DFT results

HfNb5O24Sc6 (P-1) | r2SCAN meta-GGA | cell volume per atom 12 Å³ per atom